First-principles data

## amorphous SiO2 with 4.1 OH per nm², band of the bend of OH bonded to Si (the highest in wavenumber of 3 such; one mode per cell) at the reacting site before the step O-H* + (O)2Hf(C5H5)(NMe2)* → (O)3Hf(C5H5)* + HNMe2 (earlier: HfCp(NMe2)3 binds at O-H and loses NMe2 as HNMe2, then the grafted group loses NMe2 as HNMe2 to another O-H), 1.5 nm² cell
r2SCAN+rVV10 results
remark: such values missed their lab check in r2SCAN+rVV10; one small patch, and a learned potential made the glass
harmonic wavenumber: 1141 cm-1

## β-Si3N4(0001) with 6.0 NH2 and 6.0 NH per nm², band of the antisymmetric Si-N stretch of NH2 bonded to two Si (one mode per cell) at the reacting site after the step N-H* + MoCl5 → N-MoCl4* + HCl, 1.5 nm² cell
GGA-PBEsol results
remark: such values missed their lab check in r2SCAN+rVV10; other bonds also changed, which the equation doesn't show; the product may have lower forms; less sure, as it couples to atoms that were held
harmonic wavenumber: 718 cm-1

## Si(100)-(2×1)-H phase with all dimers doubly occupied as H–Si–Si–H, band of the C-C stretch of CH3 bonded to C (mixed with the rock of CH3 bonded to C; the 2nd highest in wavenumber of 3 such; one mode per cell) at the reacting site after the step Si-H* + Mo(NtBu)2(NMe2)2 → Si-Mo(NtBu)2(NMe2)* + HNMe2, computational cell 1.2 nm² in area
rev-vdW-DF2 results
remark: the product may have lower forms
harmonic wavenumber: 895 cm-1

## bare tungsten (110) substrate, band of the C-C stretch of CH bonded to two C and W (mixed with the bend of CH bonded to two C and W; bend of CH bonded to two C and two W; the 3rd highest in wavenumber of 3 such; one mode per cell) at the reacting site after the step aniline → NHPh* + H* (aniline dissociates at a bond to H), computational cell 1.1 nm² in area
rev-vdW-DF2 results
remark: such values missed their lab check in r2SCAN+rVV10; the product may have lower forms
harmonic wavenumber: 879 cm-1

## hydroxylated (0001) face of La2O3 in the hexagonal phase with an areal density of 10.0 OH per nm², band of the O-H stretch of weakly hydrogen-bonded OH bonded to three La (one mode per cell) at the reacting site after the step O-H* + SiMe3(NMe2) → O-SiMe3* + HNMe2, computational cell 1.2 nm² in area
GGA-PBEsol results
remark: such values missed their lab check in r2SCAN+rVV10; one of several forms of this termination; the product may have lower forms
harmonic wavenumber: 3655 cm-1

## bare rhodium (111) substrate, band of the up-and-down vibration of H bonded to three Rh (one mode per cell) at the reacting site after the step H2O → OH* + H* (H2O dissociates at a bond to H), computational cell 1.0 nm² in area
rev-vdW-DF2 results
remark: such values missed their lab check in r2SCAN+rVV10; the product may have lower forms
harmonic wavenumber: 1116 cm-1

## bare ruthenium (0001) substrate, band of the antisymmetric deformation of CH3 bonded to Pt (6 modes per cell) at the reacting site after the step Pt(MeCp)Me3 → C9H15Pt* + H* (Pt(MeCp)Me3 dissociates at a C-H bond of the ring's methyl), computational cell 1.0 nm² in area
r2SCAN+rVV10 results
remark: such values missed their lab check in r2SCAN+rVV10; the product may have lower forms
harmonic wavenumber (intensity-weighted mean): 1444 cm-1
harmonic wavenumber with D in place of H: 1049 cm-1

## zircon (ZrSiO4), P–La defect pair (P_Si–La_Zr), charge 0, C2v symmetry, local vibrational mode: the only one
r²SCAN results
remark: its lab check passed, but had no case like this; may lie within the host's longitudinal optical band
harmonic wavenumber: 1130 cm-1

## a-InGaZnO4 (6.9 OH/nm²), band of the antisymmetric Mo-O stretch of O bonded to Mo (one mode per cell) at the reacting site before the step O-H* + O-MoO2Cl* → (O)2MoO2* + HCl (earlier: MoO2Cl2 binds at O-H and loses Cl as HCl), computational cell 1.2 nm² in area
rev-vdW-DF2 results
remark: such values missed their lab check in r2SCAN+rVV10; one small patch, and a learned potential made the glass
harmonic wavenumber: 909 cm-1

## wurtzite GaN, P–Be defect pair (P_N–Be_Ga), charge 0, Cs symmetry, local vibrational mode: the 3rd highest of 6, mostly of atoms other than the defect's Be, in a phonon gap
r²SCAN results
remark: its lab check passed, but had no case like this
harmonic wavenumber: 447 cm-1

## 2H-MoS2, C–C defect pair (C_S–C_S), 2H polytype, at the measured lattice, charge -2, D3h symmetry, local vibrational mode: the 4th highest of 4, mostly of atoms other than the defect's C and C, in a phonon gap
r²SCAN results
remark: its lab check passed, but had no case like this
harmonic wavenumber: 249 cm-1
harmonic wavenumber (¹³C in place of ¹²C at both of the defect's C): 249 cm-1

## 4H-SiC, N–C defect pair (N_C–C_Si), 4H polytype, charge 0, Cs symmetry, local vibrational mode: the 2nd highest of 3, mostly of atoms other than the defect's C and N, in a phonon gap
r²SCAN results
remark: its lab check passed, but had no case like this
harmonic wavenumber: 713 cm-1
harmonic wavenumber (¹³C in place of ¹²C at a C 1.57 Å from the defect's C): 702 cm-1

## zinc-blende GaAs in F-43m, N on As's site next to Te on As's site, charge +1, Cs symmetry, local vibrational mode: the highest of 3, mainly a stretch of Ga-N
r²SCAN results
harmonic wavenumber: 483 cm-1
harmonic wavenumber (64-site cell, one k-point): 490 cm-1
harmonic wavenumber (¹⁵N in place of ¹⁴N at the defect's N): 468 cm-1

## β-Ga2O3 in C2/m, Ca on Ga's site next to Si on Ga's site, charge 0, at a 6-fold site of Ga and a 4-fold site of Ga, C1 symmetry, local vibrational mode: the highest of 4, mainly a stretch of O-Si
PBEsol at r2SCAN's lattice results
remark: its lab check passed, but had no case like this
harmonic wavenumber: 958 cm-1

## CuAu-I ordered InGaAs2 in P-4m2, Be on Ga's site next to interstitial H, In and Ga in alternate (001) planes (the real alloy is mostly random), charge 0, Cs symmetry, local vibrational mode: the 2nd highest of 6
r²SCAN results
remark: the cell may be too small
harmonic wavenumber: 524 cm-1
harmonic wavenumber (64-site cell, one k-point): 532 cm-1
harmonic wavenumber (D in place of the defect's H): 522 cm-1

## periclase (MgO), B–Al defect pair (B_Mg–Al_Mg), charge +1, Cs symmetry, local vibrational mode: the highest of 3
r²SCAN results
remark: its lab check passed, but had no case like this
harmonic wavenumber: 774 cm-1
harmonic wavenumber (¹⁰B in place of ¹¹B at the defect's B): 800 cm-1

## clean 2×1-reconstructed Si0.25Ge0.75(001) surface, band of the antisymmetric P-H stretch of PH2 bonded to Si (one mode per cell) at the reacting site after the step PH3(g) → PH2* + H* (at the two atoms of one dimer (bare Si and bare Si)), computational cell 2.5 nm² in area
GGA-PBEsol results
remark: the product may have lower forms
harmonic wavenumber: 2283 cm-1

## cubic Y2O3, vacancy–Si defect pair (V_O–Si_Y), charge +3, C1 symmetry, local vibrational mode: the 4th highest of 4, mainly a stretch of O-Si
r²SCAN results
remark: its lab check passed, but had no case like this
harmonic wavenumber: 750 cm-1
harmonic wavenumber (³⁰Si in place of ²⁸Si at the defect's Si): 746 cm-1
harmonic wavenumber (¹⁸O in place of ¹⁶O at an O 1.68 Å from the defect's Si): 730 cm-1

## HfZrO4 in Pc, Ti on Hf's site next to interstitial H, polar orthorhombic phase, Hf and Zr in alternate (001) planes, charge -3, C1 symmetry, local vibrational mode: the 2nd highest of 3
r²SCAN results
harmonic wavenumber: 1370 cm-1
harmonic wavenumber (D in place of the defect's H): 983 cm-1

## a-HfO2 (6.7 OH/nm²), band of the antisymmetric Hf-O stretch of OH bonded to two Hf (mixed with the Hf-O stretch of O bonded to two Hf; the lower in wavenumber of 2 such; 2 modes per cell) at the reacting site after the step O-HfCl3* + H2O → O-HfCl2(OH)* + HCl (earlier: HfCl4 binds at O-H and loses Cl as HCl), computational cell 1.2 nm² in area
GGA-PBEsol results
remark: such values missed their lab check in r2SCAN+rVV10; one small patch, and a learned potential made the glass; the product may have lower forms; less sure, as it couples to atoms that were held
harmonic wavenumber (intensity-weighted mean): 424 cm-1

## Si0.5Ge0.5(100), dimers OH-terminated on Si and H-terminated on Ge, alternating sides along the row, band of the torsion of CH3 bonded to N (mixed with the skeletal bend at Hf bonded to three N and O; 2 modes per cell) at the reacting site after the step O-H* + Hf(NMe2)4 → O-Hf(NMe2)3* + HNMe2, computational cell 1.2 nm² in area
r2SCAN+rVV10 results
remark: one random arrangement of the alloy; the product may have lower forms
harmonic wavenumber (intensity-weighted mean): 304 cm-1
harmonic wavenumber with D in place of H: 227 cm-1

## AlN(10-10) (bare), band of the antisymmetric C-H stretch of CH3 bonded to N (the highest in wavenumber of 3 such; one mode per cell) at the reacting site after the step Hf(NMe2)4 → Hf(NMe2)3* + NMe2*, computational cell 0.9 nm² in area
rev-vdW-DF2 results
remark: the product may have lower forms
harmonic wavenumber: 3025 cm-1

## baddeleyite (ZrO2), Si–N defect pair (Si_Zr–N_O), charge -1, at a 4-fold site of O, C1 symmetry, local vibrational mode: the 3rd highest of 3, shared by the defect's Si and N
RPBE at r2SCAN's lattice results
remark: its lab check passed, but had no case like this; may lie within the host's longitudinal optical band
harmonic wavenumber: 800 cm-1

## wurtzite BeO in P63mc, F on O's site next to interstitial H, charge -2, Cs symmetry, local vibrational mode: the 2nd highest of 3
HSE06 at r2SCAN's lattice results
harmonic wavenumber (104-site cell, one k-point): 1920 cm-1

## zinc-blende ZnS in F-43m, H–vacancy defect pair (H_i–V_S), charge +1, C2v symmetry, local vibrational mode: the 2nd highest of 3, a bend or wag of H across its bonds to Zn and Zn
PBEsol at r2SCAN's lattice results
harmonic wavenumber (64-site cell, one k-point): 764 cm-1

## diamond-cubic Ge in Fd-3m, S–B defect pair (S_Ge–B_Ge), at the measured lattice, charge +1, C3v symmetry, local vibrational mode: the highest of 2, 2-fold degenerate
HSE results
harmonic wavenumber (64-site cell, one k-point): 632 cm-1

## hydroxylated α-Al2O3(0001), with 15.3 bridging OH per nm², band of the O-H stretch of OH bonded to two Al (one mode per cell) at the reacting site before the step O-SiMe3* + Al2Me6 → O-Al2Me5* + SiMe4 (earlier: SiMe3(NMe2) binds at O-H and loses NMe2 as HNMe2), 1.4 nm² cell
GGA-PBEsol results
remark: such values missed their lab check in r2SCAN+rVV10
harmonic wavenumber: 3757 cm-1

## bixbyite In2O3 in Ia-3, N on O's site next to Zn on In's site, charge +2, C1 symmetry, local vibrational mode: the only one, mainly a stretch of O-N
PBEsol at r2SCAN's lattice results
remark: its lab check passed, but had no case like this
harmonic wavenumber: 1377 cm-1